DFT results

Q: What does rev-vdW-DF2 give for the surface reaction cyclo[CH$_2$CH$_2$CHCHCH](ads) → CpH(ads) + H(ads) on Ru(0001)?
A: The transition-state C–H bond length for the bond being broken is 1.41 Å, the rigid-slab imaginary frequency at the first-order saddle point, given as a positive number is 620 cm⁻¹, the net Bader charge of the adsorbate at the transition state is -0.31 e and the zero-point energy correction to the forward activation energy is -0.11 eV.